Computed values

AuLaSi (P6̄m2), (112̄0) face, 10.8-Å-thick slab by DFT-r2SCAN => surface energy σ 1.3 J/m²
MgScZrIr (F-43m) by SCAN+rVV10 (remark: doubtful: it includes the strain energy of another functional's geometry) => enthalpy of formation -0.6 eV per atom